Calculated properties

Ba3Te2Se (P-3m1) by r2SCAN+rVV10 -> me* in the ab plane 0.39 m₀, me*[001] 0.40 m₀
Na2PuZr2Se6 (C2/m) by r2SCAN+rVV10 -> n(Pu 6d) per atom summed over filled states 2.1, n(Pu 5f) per atom summed over filled states 5.4, band center ε_5f − EF of occupied Pu states -0.93 eV, n(Zr 4d) per atom summed over filled states 2.7, n(Se 4p) per atom summed over filled states 4.7, band center ε_4p − EF of occupied Se states -3.60 eV
Nd2RhSi3 (P6/mmm) by r2SCAN meta-GGA -> Nd 5d projected DOS at the Fermi level (states/eV per Nd atom) 0.50, Rh 4d projected DOS at the Fermi level (states/eV per Rh atom) 0.38, Si 3p projected DOS at the Fermi level (states/eV per Si atom) 0.24
NiRu2Ir3 (P21/m) by r2SCAN meta-GGA -> first-neighbor distance r(Ru–Ir) 2.61 Å, first-neighbor distance r(Ni–Ir) 2.65 Å
TaAuAl (P4/nmm) by r2SCAN meta-GGA -> absorptive part of the interband relative permittivity at 0.5 eV 32, absorptive part of the interband relative permittivity at 0.75 eV 22, absorptive part of the interband relative permittivity at 1 eV 26, absorptive part of the interband relative permittivity at 1.25 eV 25, absorptive part of the interband relative permittivity at 1.5 eV 29, absorptive part of the interband relative permittivity at 2 eV 24
MoCoP (P-62m) by r2SCAN meta-GGA -> mean Mo Bader volume 12.9 Å3, mean Co Bader volume 10.0 Å3, mean P Bader volume 13.0 Å3
Zr6PtIn2 (P-62m) by r2SCAN meta-GGA -> N(EF) with SOC 0.86 per eV per atom
La3Rh2Sn7 (Cmmm) by r2SCAN meta-GGA -> absorptive part of the interband relative permittivity at 0.5 eV 46, absorptive part of the interband relative permittivity at 0.75 eV 30, absorptive part of the interband relative permittivity at 1 eV 24, absorptive part of the interband relative permittivity at 1.25 eV 27, absorptive part of the interband relative permittivity at 1.5 eV 25, absorptive part of the interband relative permittivity at 2 eV 21
Sr(ClO3)2 (Fdd2) by HSE06 hybrid DFT -> computed energy band gap 7.10 eV
Ba4SnTe5 (I4/mmm) by r2SCAN+rVV10 -> me* in the ab plane 0.16 m₀
LiPaBr6 (C2) by r2SCAN+rVV10 -> n(Pa 6d) per atom summed over filled states 2.6, n(Pa 5f) per atom summed over filled states 1.6, occupied Pa 5f band center relative to the valence band maximum -1.06 eV, n(Br 4p) per atom summed over filled states 5.2, occupied Br 4p band center relative to the valence band maximum -1.42 eV
C4H12N14O2 (P21/c) by r2SCAN+rVV10 -> average electron effective mass 19.00 m₀